## (101)-oriented alpha-cristobalite SiO2 with 4.9 Q3 Si-OH surface sites per nm², band of the torsion of OH bonded to Zr (one mode per cell) at the reacting site before the step Zr-O-H* + HfCl4 → Zr-O-HfCl3* + HCl (earlier: ZrCl4 binds at O-H and loses Cl as HCl, then H2O replaces the grafted group's Cl with OH, releasing HCl (three times)), 1.6 nm² cell
DFT-PBEsol results
remark: not checked against measurements; less sure, as it couples to atoms that were held; rough, from few k-points
infrared band strength per cell, summed over the two in-plane axes: 15 km/mol